Computed values

We ran HSE06-D3(BJ)//r2SCAN+rVV10 on the ligand transfer F* + SnCl4 → Cl* + SnFCl3, which hands Cl to a top Al atom (originally bonded to 2 O and 2 F) on fluorinated α-Al$_{2}$O$_{3}$(0001), θ(F) = 10.2 nm⁻² (surface unit cell of 1.37 nm²) (remark: r2SCAN+rVV10 missed its lab check on barriers; a higher saddle may lie on the way; no saddle was found; the barrier from the intact adsorbed state is unknown; the starting site has a lower form) and found that its maximum energy climb along the path through desorption, from any state to a later one is 1.13 eV.
We ran r2SCAN+rVV10 on rescaled rev-vdW-DF2 geometries on outward N transport at the C49-TiSi$_{2}$(021) surface terminated by Si (axes a < c < b, the most weakly bound atom of an adsorbed layer of 4.9 N atoms/nm² (4 per cell), with the others left on the surface, from its most stable site 2.37 to 4.73 Å deep to that up to 2.37 Å deep) (remark: not checked against measurements; the real surface would probably be partly covered by its own adatoms; a lower minimum on the inner side makes the barrier from there higher) and found that its overall electronic energy barrier (w/o ZPVE) is 1.57 eV.
When diffusion of O toward the bulk at the stepped Ru(10$\bar{1}$5) surface (5 O adatoms per cell (4.9 per nm²), the least tightly bound one going from its lowest-energy adsorbed state to its lowest-energy absorbed state up to 2.15 Å deep, the rest staying on the surface) is calculated with rev-vdW-DF2 (remark: not checked against measurements), the overall electronic energy barrier (w/o ZPVE) is 2.19 eV, the ΔZPE‡ is -0.01 eV and the pre-exponential factor at 300 °C is 6.5e+12 s⁻¹.
We ran BEEF-vdW on rescaled rev-vdW-DF2 geometries on inward H transport at the tetragonal MoSi$_{2}$(110) surface terminated by both Mo and Si (H coverage 1.9 × 10¹⁴ cm⁻², on-surface → subsurface (to 2.15 Å depth), lowest-energy site for each) (remark: not checked against measurements) and found that its overall electronic energy barrier (w/o ZPVE) is 1.38 eV.
We ran HSE06-D3(BJ)//r2SCAN+rVV10 on the reaction O-H* + O-Mg(C5H5)* → (O)2Mg* + CpH (later ligand exchange; following O-H* + MgCp2 → O-Mg(C5H5)* + CpH; the grafted Mg is bonded to two O and one OH of the surface) on monoclinic HfO$_{2}$(001) hydroxylated to 7.6 bridging OH/nm² (1.06 nm² surface cell) (remark: r2SCAN+rVV10 missed its lab check on barriers; the path ends above the lowest product, and the step's own rise may be far lower) and found that its largest energy rise from any state to any later state along the reaction coordinate, including product desorption is 2.55 eV.
When the reaction Al-O-H* + Hf(NMe2)4 → Al-O-Hf(NMe2)3* + HNMe2 (next cycle's ligand exchange; following O-H* + AlMe3 → O-AlMe2* + CH4 and then O-AlMe2* + H2O → O-AlMe(OH)* + CH4 and then O-AlMe(OH)* + H2O → O-Al(OH)2* + CH4; the grafted Al is bonded to one O and one OH of the surface) on hydroxylated (101) surface of α-cristobalite SiO$_{2}$, 4.9 OH nm⁻², all single silanols (surface cell area 1.63 nm²) is calculated with r2SCAN+rVV10 (remark: this method missed its lab check on barriers; a barrierless path may exist; a higher saddle may lie on the way; a lower path may exist; other bonds change too; the path ends above the lowest product, and the step's own rise may be far lower; the starting surface has a lower form), the overall barrier height, largest energy difference between any state and a later, higher one, counting desorption is 1.62 eV.